Simulation summary

| Crystal | System | Method | Remark | Result |
|---|---|---|---|---|
| AlBr₂Cl(a) → AlBrCl(a) + Br(a) on Al₃Sc(111)-Al/Sc | - | harmonic transition-state theory on rev-vdW-DF2 | this method missed its lab check on barriers | log10 of the forward rate constant in s⁻¹ (200 °C) 11.2; log10 of the forward rate constant in s⁻¹ (300 °C) 11.4; log10 of the forward rate constant in s⁻¹ (400 °C) 11.6; log10 of the backward rate constant in s⁻¹ (300 °C, per site at unit coverages) 9.5; log10 of the reaction probability per collision from the gas (300 °C) 0.0 |
| the reaction NH3* + O* → NH2* + OH* on Si-terminated TaSi2(10-12) | - | harmonic transition-state theory on optB88-vdW//rev-vdW-DF2 | the same calculation in rev-vdW-DF2 missed its lab check on barriers; the surface itself rearranges; the barrier may be too low, as DFT didn't follow the whole path | log10 of the forward rate constant in s⁻¹ (200 °C, per site at unit coverages) 4.4; log10 of the forward rate constant in s⁻¹ (300 °C, per site at unit coverages) 5.8; log10 of the forward rate constant in s⁻¹ (400 °C, per site at unit coverages) 6.8 |
| MoOBr₄* → MoBr₄* + O* on the Si-terminated (101̄1) surface of hexagonal MoSi₂ | - | harmonic transition-state theory on r²SCAN+rVV10//rev-vdW-DF2 | the same calculation in rev-vdW-DF2 missed its lab check on barriers; the surface itself rearranges; only an estimate, as no saddle converged; further bonds break past the saddle | log10 of the forward rate constant in s⁻¹ (200 °C) 6.9; log10 of the forward rate constant in s⁻¹ (300 °C) 8.0; log10 of the forward rate constant in s⁻¹ (400 °C) 8.7; log10 of the backward rate constant in s⁻¹ (300 °C, per site at unit coverages) 2.4 |
| decomposition of CH₂* into CH* and H* over Ni/Si-terminated NiSi(010) (lattice constants ordered b < a < c) | - | harmonic transition-state theory on rev-vdW-DF2 | this method missed its lab check on barriers | log10 of the forward rate constant in s⁻¹ (200 °C) 5.4; log10 of the forward rate constant in s⁻¹ (300 °C) 6.8; log10 of the forward rate constant in s⁻¹ (400 °C) 7.7; log10 of the backward rate constant in s⁻¹ (300 °C, per site at unit coverages) 7.7 |
| ring opening of adsorbed cyclo[CCCH(O)CHCHCH] to CCHCHCHCH(C)O* on Ru(101̄5) | - | harmonic transition-state theory on r²SCAN+rVV10//rev-vdW-DF2 | the same calculation in rev-vdW-DF2 missed its lab check on barriers | log10 of the forward rate constant in s⁻¹ (200 °C) 6.1; log10 of the forward rate constant in s⁻¹ (300 °C) 7.3; log10 of the forward rate constant in s⁻¹ (400 °C) 8.2; log10 of the backward rate constant in s⁻¹ (300 °C) 3.2 |
| the reaction Ir(MeCp)(chd)* + O* → Ir(cyclo[CH2CHCHCHCHCH])(MeCp)* + OH* on Ir(111) precovered with 5.0 O per nm² | 1.61 nm² cell, chd: 1,3-cyclohexadiene | harmonic transition-state theory on optB88-vdW//rev-vdW-DF2 | the same calculation in rev-vdW-DF2 missed its lab check on clean surfaces' barriers; may be too fast, as any rise to the separated fragments isn't counted | log10 of the forward rate constant in s⁻¹ (200 °C, per site at unit coverages) 2.9; log10 of the forward rate constant in s⁻¹ (300 °C, per site at unit coverages) 4.8; log10 of the forward rate constant in s⁻¹ (400 °C, per site at unit coverages) 6.1 |
| loss of one F atom from adsorbed SiHF₂ to the surface, forming SiHF* and F*, on Si-terminated NiSi₂(111) | - | harmonic transition-state theory on RPBE//rev-vdW-DF2 | - | log10 of the forward rate constant in s⁻¹ (200 °C) 1.1; log10 of the forward rate constant in s⁻¹ (300 °C) 3.0; log10 of the forward rate constant in s⁻¹ (400 °C) 4.4; log10 of the backward rate constant in s⁻¹ (300 °C, per site at unit coverages) 4.1 |
| Mo(NH₃)F₃* → Mo(NH₂)F₃* + H* on the Mo/N-terminated β-Mo₂N(001) surface | - | harmonic transition-state theory on r²SCAN+rVV10//rev-vdW-DF2 | the same calculation in rev-vdW-DF2 missed its lab check on barriers; may include the slab's own magnetism | log10 of the forward rate constant in s⁻¹ (200 °C) 8.0; log10 of the forward rate constant in s⁻¹ (300 °C) 8.6; log10 of the forward rate constant in s⁻¹ (400 °C) 9.0; log10 of the backward rate constant in s⁻¹ (300 °C, per site at unit coverages) -2.3 |
| the reaction chd* → cyclo[CH2CHCHCHCHCH]* + H* on W(110) | chd: 1,3-cyclohexadiene | harmonic transition-state theory on RPBE//rev-vdW-DF2 | - | log10 of the forward rate constant in s⁻¹ (200 °C) 11.7; log10 of the forward rate constant in s⁻¹ (300 °C) 12.0; log10 of the forward rate constant in s⁻¹ (400 °C) 12.3; log10 of the backward rate constant in s⁻¹ (300 °C, per site at unit coverages) 6.3; log10 of the reaction probability per collision from the gas (300 °C) 0.0 |
| reaction Al(CH3)(Cp)* → Al(Cp)* + CH3* on Al-terminated Al3Ta(110) | - | harmonic transition-state theory on r²SCAN+rVV10//rev-vdW-DF2 | the same calculation in rev-vdW-DF2 missed its lab check on barriers | log10 of the forward rate constant in s⁻¹ (200 °C) 7.3; log10 of the forward rate constant in s⁻¹ (300 °C) 8.3; log10 of the forward rate constant in s⁻¹ (400 °C) 9.0; log10 of the backward rate constant in s⁻¹ (300 °C, per site at unit coverages) 10.4 |
| elementary step CH₃NH* → CH₃N* + H* on the Al-terminated (110) surface of γ-TiAl | - | harmonic transition-state theory on optB88-vdW//rev-vdW-DF2 | the same calculation in rev-vdW-DF2 missed its lab check on barriers | log10 of the forward rate constant in s⁻¹ (200 °C) 5.9; log10 of the forward rate constant in s⁻¹ (300 °C) 7.2; log10 of the forward rate constant in s⁻¹ (400 °C) 8.1; log10 of the backward rate constant in s⁻¹ (300 °C, per site at unit coverages) 0.2 |
| TaN(101̄1) surface reaction Ta(CH₃)(NH₃)Cl₂* → Ta(CH₃)(NH₂)Cl₂* + H* (ε phase, N-terminated slab) | - | harmonic transition-state theory on rev-vdW-DF2 | this method missed its lab check on barriers | log10 of the forward rate constant in s⁻¹ (200 °C) 6.6; log10 of the forward rate constant in s⁻¹ (300 °C) 7.7; log10 of the forward rate constant in s⁻¹ (400 °C) 8.6; log10 of the backward rate constant in s⁻¹ (300 °C, per site at unit coverages) -5.3 |
| loss of one F atom from adsorbed Al(CH₃)₃F to the surface, forming Al(CH₃)₃* and F*, on Al-terminated RuAl(100) | - | harmonic transition-state theory on r²SCAN+rVV10//rev-vdW-DF2 | the same calculation in rev-vdW-DF2 missed its lab check on barriers | log10 of the forward rate constant in s⁻¹ (200 °C) 7.0; log10 of the forward rate constant in s⁻¹ (300 °C) 8.1; log10 of the forward rate constant in s⁻¹ (400 °C) 8.9; log10 of the backward rate constant in s⁻¹ (300 °C, per site at unit coverages) 10.1 |
| the reaction CH2CCHCH* → CHCHCCH* + H* on Rh(111) | - | harmonic transition-state theory on r²SCAN+rVV10//rev-vdW-DF2 | the same calculation in rev-vdW-DF2 missed its lab check on barriers; the slab's lower magnetic state isn't used | log10 of the forward rate constant in s⁻¹ (200 °C) 8.2; log10 of the forward rate constant in s⁻¹ (300 °C) 9.0; log10 of the forward rate constant in s⁻¹ (400 °C) 9.6; log10 of the backward rate constant in s⁻¹ (300 °C, per site at unit coverages) 7.4 |
| HCN_ads → CN_ads + H_ads on silicon-terminated TiSi₂(111) with the C54 structure | - | harmonic transition-state theory on rev-vdW-DF2 | this method missed its lab check on barriers | log10 of the forward rate constant in s⁻¹ (200 °C) 0.2; log10 of the forward rate constant in s⁻¹ (300 °C) 2.5; log10 of the forward rate constant in s⁻¹ (400 °C) 4.2; log10 of the reaction probability per collision from the gas (300 °C) -0.6 |
| surface reaction Al(N(CH₃)₂)Cl(ads) → Al(N(CH₃)₂)(ads) + Cl(ads) on Al₃Ti(110) with Al termination | - | harmonic transition-state theory on optB88-vdW//rev-vdW-DF2 | the same calculation in rev-vdW-DF2 missed its lab check on barriers | log10 of the forward rate constant in s⁻¹ (200 °C) 3.4; log10 of the forward rate constant in s⁻¹ (300 °C) 5.1; log10 of the forward rate constant in s⁻¹ (400 °C) 6.3; log10 of the backward rate constant in s⁻¹ (300 °C, per site at unit coverages) 13.1 |